According to r²SCAN, Na3OsO5 (space group P3121) has an Os spin moment magnitude (with SOC) of 0.33 μ_B.
According to r²SCAN, matlockite-type PmOCl has an electric field gradient Vzz at O of 0.15 ×10²¹ V/m², an asymmetry parameter η of the O EFG tensor of 0.00, an absolute value of the nuclear quadrupole coupling constant of oxygen of 0.093 MHz, a highest O NQR frequency of 0.028 MHz, an electric field gradient Vzz at Cl of -0.37 ×10²¹ V/m² and an asymmetry parameter η of the Cl EFG tensor of 0.00.